Simulation summary

- RbSiHS [P21/m]: r²SCAN ΔEf -0.75 eV per atom
- Nd2GaAlO6 [P21/c]: r²SCAN ΔEf -3.25 eV per atom
- MnAg2TeO6 [P-31c]: r²SCAN+U ΔEf -1.12 eV per atom
- PtLaGe [I41md]: r²SCAN+rVV10 ΔEf -1.19 eV per atom
- LuBi3(AsO4)4 [P-4m2]: r²SCAN ΔEf -1.69 eV per atom
- CdI2-type VI2: r²SCAN+rVV10 ΔEf -0.85 eV per atom [experiment: formation enthalpy = -252 kJ/mol (CdI2 type)]
- NbO2Br [Ama2]: r²SCAN+rVV10 ΔEf -2.38 eV per atom
- HgSO4 [Pmn21]: r²SCAN+rVV10 ΔEf -1.19 eV per atom [experiment: formation enthalpy = -704.2 kJ/mol, or -1.216 eV/atom (orthorhombic, 298 K)]
- Sr5ZrTi4O15 [R-3m]: r²SCAN+rVV10 ΔEf -3.54 eV per atom
- Tl2Cs3Br9 [P-3m1]: r²SCAN+rVV10 ΔEf -1.28 eV per atom
- PbHfO3 [R3c]: r²SCAN ΔEf -2.76 eV per atom
- LiOH [P4/nmm]: r²SCAN+rVV10 ΔEf -1.66 eV per atom [experiment: formation enthalpy = -484.93 kJ/mol (298.15 K)]